Calculated properties

formula, space group, system, method, result
hexagonal La3TiAlS7, P6_3, -, DFT-LDA, density of states within about 0.4 eV of the Fermi level 0.324 states/eV per atom; spin polarisation near the Fermi level 45.03 %; largest spin moment on one atom 1.235 μB
hexagonal NbWIr6, P-6m2, "neutral V_Ir center (site 1 of 2), 24-atom supercell, referenced to the pure elements", DFT (PBEsol), defect formation energy 2.99 eV
trigonal BaRhO6I, P312, -, DFT (PBEsol), static permittivity 11.1
tetragonal ordered In0.4Al0.6P0.2As0.8, I-4m2, "Sb_As center (site 1 of 2), 1 out of 12", r2SCAN meta-GGA, lattice constant a 4.121 Å; lattice constant c 29.22 Å; mean distance from the doped site to its 4 nearest neighbours 2.687 Å; change in volume per atom 1.613 %